Relaxed structures from a DFT study of these cases:
- (cyclopentadienyl)trimethoxohafnium adsorbed on a full inhibitor layer of acetic acid (bound by AcOH + OH* → C2H3O2* + H2O; 6.7 per nm²) on amorphous HfO2 with 6.7 OH per nm²
- the reaction [C2H3O2]* + HfCp(OMe)3 → OMe* + [C2H3O2]Hf(C5H5)(OMe)2* (HfCp(OMe)3 = (cyclopentadienyl)trimethoxohafnium) at a full inhibitor layer of acetic acid (bound by AcOH + OH* → C2H3O2* + H2O; 6.7 per nm²) on amorphous HfO2 with 6.7 OH per nm²
- (cyclopentadienyl)trimethoxohafnium adsorbed on a full inhibitor layer of acetic acid (bound by AcOH + OH* → C2H3O2* + H2O; 6.7 per nm²), less one molecule per cell, on amorphous HfO2 with 6.7 OH per nm²
- the reaction O-H* + HfCp(OMe)3 → O-Hf(C5H5)(OMe)2* + MeOH (HfCp(OMe)3 = (cyclopentadienyl)trimethoxohafnium) at a full inhibitor layer of acetic acid (bound by AcOH + OH* → C2H3O2* + H2O; 6.7 per nm²), less one molecule per cell, on amorphous HfO2 with 6.7 OH per nm²
- the reaction [C2H3O2]* + HfCp(OMe)3 → OMe* + [C2H3O2]Hf(C5H5)(OMe)2* (HfCp(OMe)3 = (cyclopentadienyl)trimethoxohafnium) at a full inhibitor layer of acetic acid (bound by AcOH + OH* → C2H3O2* + H2O; 6.7 per nm²), less one molecule per cell, on amorphous HfO2 with 6.7 OH per nm²
- the reaction O-H* + HfCp(OMe)3 → O-Hf(OMe)3* + CpH (HfCp(OMe)3 = (cyclopentadienyl)trimethoxohafnium) at a full inhibitor layer of acetic acid (bound by AcOH + OH* → C2H3O2* + H2O; 6.7 per nm²), less one molecule per cell, on amorphous HfO2 with 6.7 OH per nm²

They can include metastable forms and reference structures, such as a clean host or a free molecule. Learned potentials proposed many of the starting structures, and made any amorphous part.

A slab (C22H42Hf29O73), relaxed in r2SCAN+rVV10 with the first 49 atoms held:
166
Lattice="11.0452 0 0 -0.3012 10.8186 0 0 0 35" pbc="T T F"
H 3.936 6.808 6
O 4.147 7.473 6.655
H 0.503 1.544 7.021
H 2.618 3.776 7.005
O 1.034 0.885 7.479
O 1.971 3.436 7.627
H 6.892 8.544 7.691
O 1.544 9.102 7.869
O 9.528 8.735 8.066
Hf 3.057 7.979 8.209
H 4.377 10.627 8.22
O 2.018 6.307 8.3
O 4.565 9.685 8.311
O 6.901 8.257 8.61
Hf -0.088 9.996 8.559
O 10.165 4.413 8.75
Hf 2.333 1.742 8.914
O 4.261 1.958 8.916
Hf 1.026 4.792 8.981
H 6.879 6.044 8.958
O 9.872 0.572 9.287
O 6.962 5.309 9.578
O 7.571 2.533 9.751
Hf 8.725 8.243 9.782
O 1.72 0.124 9.932
Hf 5.617 9.168 10.042
O 1.548 3.061 10.13
Hf 8.717 4.309 10.109
O 3.958 7.954 10.117
Hf 5.618 2.347 10.356
O 9.403 6.454 10.389
O 10.53 9.066 10.431
O 5.564 0.263 10.567
Hf 8.797 1.012 10.78
O 7.66 9.826 10.836
O 0.983 5.385 10.872
O 5.046 4.194 10.951
O 6.887 7.56 10.973
O 9.74 2.813 11.216
Hf 6.206 5.764 11.69
O 1.466 8.172 11.661
Hf 0.733 10.249 11.7
Hf -0.152 6.857 11.828
Hf 0.517 3.438 11.92
O 7.726 4.499 11.956
O 4.279 2.079 12.061
O 6.846 1.814 12.203
Hf 3.387 7.977 12.179
O 5.192 9.052 12.168
O 9.966 0.161 12.225
O 0.992 1.472 12.3
O 4.19 6.101 12.353
O 10.283 5.031 12.56
O 2.822 10.161 12.586
Hf 5.18 0.3 12.699
Hf 4.005 3.999 12.684
O 9.416 8.098 12.793
Hf 7.414 8.699 12.755
O 2.112 3.817 13.212
O 6.792 6.836 13.437
O 6.698 10.452 13.511
Hf 7.429 3.09 13.647
O 0.432 9.888 13.693
O 5.634 4.074 13.755
Hf 10.757 1.05 13.934
O 0.451 6.829 13.913
O 8.813 1.697 14.235
O 10.948 3.115 14.164
O 3.026 8.055 14.243
Hf 10.191 5.099 14.529
O 4.33 0.411 14.592
Hf 2.237 10.122 14.665
O 8.222 4.646 14.81
Hf 10.161 8.613 14.872
O 7.963 8.76 14.862
O 1.567 1.179 14.996
H 5.738 4.867 15.035
Hf 7.949 0.1 15.223
O 6.569 1.782 15.197
Hf 1.777 3.276 15.206
O 3.141 5.085 15.247
O 9.658 10.564 15.322
Hf 7.402 6.688 15.365
Hf 1.864 6.813 15.41
O 9.436 6.754 15.387
O 0.718 5.005 15.767
O 1.07 8.704 15.782
O 5.819 5.4 15.904
O 5.699 7.928 15.952
O 3.63 2.783 16.063
O 5.77 10.111 16.206
Hf 5.037 1.355 16.343
C 5.599 8.927 16.674
Hf 4.212 4.617 16.903
O 3.02 10.74 16.876
H 7.727 3.046 17.106
O 9.656 8.606 17.143
O 0.966 2.819 17.204
O 5.681 3.188 17.321
O 3.261 6.682 17.311
O 8.123 0.465 17.392
O 7.893 7.231 17.426
H 0.619 0.307 17.698
O 1.129 6.935 17.67
C 6.984 3.49 17.772
H 7.148 4.569 17.795
C 8.906 7.898 17.84
H 0.993 9.524 17.822
C 2.693 0.31 17.925
C 1.233 3.701 18.061
C 2.271 6.867 18.143
C 5.314 8.747 18.136
O 6.084 0.843 18.241
O 2.411 4.176 18.218
C 1.071 10.531 18.229
H 10.796 5.123 18.275
H 5.124 7.701 18.343
C 7.305 0.559 18.353
H 4.482 9.379 18.444
O 3.244 1.195 18.646
H 6.197 9.065 18.694
H 7.126 3.098 18.788
C 0.114 4.277 18.866
O 4.934 5.275 18.886
H 10.352 3.556 18.971
C 9.194 7.792 19.319
H 0.86 10.58 19.292
H 9.6 6.796 19.513
H 10.431 1.312 19.56
C 2.513 7.01 19.61
H 9.931 8.534 19.622
C 7.833 0.326 19.744
H 8.432 10.536 19.716
H 0.457 4.642 19.831
H 3.442 7.539 19.814
O 4.656 3.328 19.907
C 5.057 4.531 19.889
H 8.275 7.89 19.898
H 2.598 6.007 20.041
H 1.663 7.518 20.064
H 8.085 1.296 20.181
O 1.119 1.972 20.412
H 4.477 10.378 20.406
H 6.771 10.688 20.374
C 10.878 1.484 20.544
Hf 3.026 2.2 20.613
H 6.157 6.049 20.933
H 10.862 0.53 21.095
H 10.241 2.194 21.089
C 5.698 5.082 21.124
C 4.308 0.087 21.221
H 1.973 10.005 21.298
O 2.674 3.947 21.508
H 6.436 4.375 21.505
C 2.684 10.723 21.68
H 5.872 1.555 21.811
H 4.912 5.175 21.877
C 4.885 1.146 21.958
H 0.695 3.889 22.118
C 1.667 4.316 22.399
H 1.563 5.409 22.424
C 2.741 0.853 22.701
C 3.916 1.62 22.874
H 1.81 0.99 23.232
H 1.892 3.983 23.424
H 4.038 2.448 23.554
